Computed values

Ag7AuSn2Sb2 [Fmm2] by DFT-r2SCAN → average bond length from Au to its 9 closest atoms 2.949 Å
Sr₃Ca₃Pt₃Ag₂Au [C2] by DFT-r2SCAN → average bond length from Au to its 9 closest atoms 3.079 Å, average bond length from Ag to its 9 closest atoms 3.099 Å